DFT results

α-cristobalite SiO2(101) terminated by 4.9 non-geminal single silanol groups per nm², reaction Co(CO)3(NO) → Co(CO)2(NO)* + CO (neutral ligand's displacement), 1.63 nm² simulation cell by transition-state theory on rev-vdW-DF2//r2SCAN+rVV10 (remark: not checked against measurements) => log₁₀ of the rate of crossing the barrier from the gas, per free site, in s⁻¹, at p = 1 Torr and T = 100 °C -11.8, log₁₀ of the rate of crossing the barrier from the gas, per free site, in s⁻¹, at p = 1 Torr and T = 200 °C -9.0, log₁₀ of the rate of crossing the barrier from the gas, per free site, in s⁻¹, at p = 1 Torr and T = 300 °C -7.1, log₁₀ of the rate of crossing the barrier from the gas, per free site, in s⁻¹, at p = 1 Torr and T = 400 °C -5.7, log10 k_ads→TS (k in s⁻¹) at 100 °C -4.2, log10 k_ads→TS (k in s⁻¹) at 200 °C -0.5
hydrogen-passivated germanium (001) surface with 2×1 periodicity, reaction SnH4(g) + H* → SnH3* + H2(g) (exchange with a surface group; the two bonds swap partners) at a surface Ge atom, 2.56 nm² simulation cell by transition-state theory on rev-vdW-DF2//r2SCAN+rVV10 (remark: not checked against measurements) => log₁₀ of the rate of crossing the barrier from the gas, per free site, in s⁻¹, at p = 1 Torr and T = 300 °C -8.5, log₁₀ of the rate of crossing the barrier from the gas, per free site, in s⁻¹, at p = 1 Torr and T = 400 °C -6.8, log₁₀ of the rate of crossing the barrier from the gas, per free site, in s⁻¹, at p = 1 Torr and T = 500 °C -5.5, log10 k_ads→TS (k in s⁻¹) at 300 °C -0.4, log10 k_ads→TS (k in s⁻¹) at 400 °C 1.5